DFT results

- LaIr$_{4}$B$_{4}$ (space group P4$_{2}$/n), geometry optimized at the r²SCAN level: r2SCAN+SOC a-axis ρ₀λ figure of merit in the constant-mean-free-path approximation 66.3 ×10⁻¹⁶ Ω m², c-axis ρ₀λ figure of merit in the constant-mean-free-path approximation 16.8 ×10⁻¹⁶ Ω m², ρ×λ figure of merit (constant mean free path, from the isotropic average of the conductivity tensor) 33.4 ×10⁻¹⁶ Ω m²